DFT results

According to HSE06 ΔSCF on r2SCAN geometries, the amorphous oxide of In and Zn in the atomic ratio 1:5 (defect-free, quenched sample 4) (remark: such values missed their lab check; a learned potential made the glass) has a Δ[EB(O 1s) − EB(In 3d)] (mean binding energies, relative to crystalline In2O3) of -0.13 eV and a Δ[EB(O 1s) − EB(Zn 2p)] (mean binding energies, relative to crystalline ZnO) of -0.37 eV.

At the HSE06 ΔSCF on r2SCAN geometries level, the amorphous oxide of In and Zn in the atomic ratio 2:1 (defect-free, quenched sample 3) (remark: such values missed their lab check; a learned potential made the glass) shows a Δ[EB(O 1s) − EB(In 3d)] (mean binding energies, relative to crystalline In2O3) of -0.13 eV and a Δ[EB(O 1s) − EB(Zn 2p)] (mean binding energies, relative to crystalline ZnO) of -0.43 eV.

At the r2SCAN ΔSCF level, the amorphous oxide of In and Ga in the atomic ratio 1:5 (defect-free, quenched sample 8) (remark: such values missed their lab check; a learned potential made the glass) shows a Δ[EB(O 1s) − EB(In 3d)] (mean binding energies, relative to crystalline In2O3) of 0.29 eV and a shift in the mean binding-energy separation (O 1s minus Ga 2p) with respect to crystalline β-Ga2O3 of -0.17 eV.